| Crystal | Symmetry | Case | Theory | Remark | Result | expt. |
|---|---|---|---|---|---|---|
| Zr-doped rutile TiO$_2$ (1 Zr replacing Ti in 8 formula units) | - | (001)-oriented film under +2% biaxial strain, space group C2, axes of the ideal rutile cell with a ≤ b | LDA | not checked against measurements | lattice constant a 4.681 Å; lattice constant b 4.681 Å; lattice constant c 2.928 Å; volume per formula unit 32.07 Å³; largest deviation of a cell angle from 90° 0.5 degrees | - |
| polar orthorhombic (Pca21) HfO2 with Ti on 6.25% of the cation sites | - | stress-free, one quasi-random Hf30Ti2O64 cell | PBEsol | not checked against measurements | lattice constant a 5.219 Å; lattice constant b 4.999 Å; lattice constant c 5.028 Å | - |
| wurtzite AlN with Sc on 33.3% of the cation sites | - | stress-free, one quasi-random Al32Sc16N48 cell | HSE06 | - | lattice constant a 3.263 Å; lattice constant c 4.996 Å | - |
| wurtzite AlN with Li on 4.17% of the cation sites and Ti on 8.33% of the cation sites | - | stress-free, one quasi-random Al42Ti4Li2N48 cell | LDA | not checked against measurements | lattice constant a 3.112 Å; lattice constant c 4.939 Å | - |
| Pca2₁ HfO$_2$ with 6.25% Y on cation sites, compensated by vacancies on 1.56% of O sites | - | (111) film, -3% biaxial strain, one Hf$_{30}$Y$_2$O$_{63}$ SQS | PBEsol | not checked against measurements | lattice constant a 5.169 Å; lattice constant b 4.984 Å; lattice constant c 5.039 Å | - |
| layered hexagonal phase of Al$_{0.67}$Sc$_{0.33}$N with titanium on 18.8% of the cation sites and a compensating cation-vacancy concentration of 6.25% of those sites, constrained to stay flat | - | cell and ions relaxed to zero stress, single Al$_{20}$Sc$_{16}$Ti$_9$N$_{48}$ SQS cell | LDA | not checked against measurements | lattice constant a 3.444 Å; lattice constant c 4.256 Å | - |
| cubic zinc-blende GaN with 12.5% of the cations substituted by Ca and 12.5% by Si | - | cell and ions relaxed to zero stress, single Ga$_{36}$Ca$_6$Si$_6$N$_{48}$ SQS cell | r2SCAN+rVV10 | not checked against measurements | lattice constant a 4.534 Å | - |
| Ni$_2$Ga | P6$_3$/mmc | - | r2SCAN | the lattice has imaginary phonons at 295 K in one or more functionals | lattice constant a 3.998 Å; lattice constant c 4.961 Å | a = 3.99, c = 4.97 Å (B8) |
| wurtzite GaN with Mg on 37.5% of the cation sites and W on 12.5% of the cation sites | - | stress-free, one quasi-random Ga24Mg18W6N48 cell | PBEsol | not checked against measurements | lattice constant a 3.304 Å; lattice constant c 5.201 Å | - |
| a random bcc W0.25Ta0.75 alloy | - | - | r2SCAN | - | lattice constant a 3.265 Å; mean Ta-Ta bond length 2.847 Å; mean Ta-W bond length 2.808 Å; mean W-W bond length 2.786 Å | - |
| zinc blende AlN with Ca on 25% of the cation sites and Zr on 25% of the cation sites | - | stress-free, one quasi-random Al24Ca12Zr12N48 cell | PBEsol | not checked against measurements | lattice constant a 4.726 Å | - |
| w-AlN:Gd with Gd at 16.7% of cation sites | - | (0001) film, +1% biaxial strain, one Al$_{40}$Gd$_8$N$_{48}$ SQS | LDA | not checked against measurements | lattice constant a 3.240 Å; lattice constant c 5.018 Å | - |
| w-GaN:Y with Y at 50% of cation sites | - | cell and ions relaxed to zero stress, single Ga$_{24}$Y$_{24}$N$_{48}$ SQS cell | LDA | not checked against measurements | lattice constant a 3.535 Å; lattice constant c 5.132 Å | - |
| TiO$_2$ (anatase, 8 f.u.) with Ti partially replaced by 2 Y and 1 Mo | - | lowest-energy config. found, stress σ = 0, s.g. P1, ideal anatase axes a ≤ b | r2SCAN+rVV10 | not checked against measurements; the anatase cell is partly reconstructed | lattice constant a 3.720 Å; lattice constant b 3.829 Å; lattice constant c 10.612 Å; volume per formula unit 37.12 Å³; largest deviation of a cell angle from 90° 10.3 degrees | - |
| Pca2_1 ZrO$_2$:Ce (6.25% of cation sites) with the dopants placed in successive adjacent cation planes perpendicular to the polar phase's c axis | - | fully relaxed Zr$_{30}$Ce$_2$O$_{64}$ supercell | r2SCAN | - | lattice constant a 5.305 Å; lattice constant b 5.100 Å; lattice constant c 5.124 Å | - |
| zinc blende GaN with Gd on 16.7% of the cation sites | - | stress-free, one quasi-random Ga40Gd8N48 cell | PBEsol | not checked against measurements | lattice constant a 4.627 Å | - |